Simulation summary

cerium neodymium oxide (Ce2Nd2O7) (Cmcm) was studied in G0W0 with the Bethe-Salpeter equation (from r2SCAN) (remark: 4f levels left out), where its computed optical gap by G0W0 and the Bethe-Salpeter equation equals 3.01 eV, its energy of the lowest direct exciton by G0W0 and the Bethe-Salpeter equation equals 3.06 eV and its computed binding energy of the exciton that the optical gap counts equals 0.78 eV. N_i in vanadium boride (V3B2) (P4/mbm) was studied in r²SCAN, where its binding energy of one added N atom equals 0.64 eV, its volume that one added N atom takes up equals 6.9 Å³ and its change of the cell's net moment with one N atom added equals 0.00 μB. Within HSE, AlGaAsP (R3m) is found to have a computed least direct gap of 2.07 eV, a density of 3.88 g/cm³ and an energy above competing phases of 34 meV/atom. Within r²SCAN, Ce2Mn2Co15 intermetallic (R-3m) is found to have a computed band gap of 0.0 eV.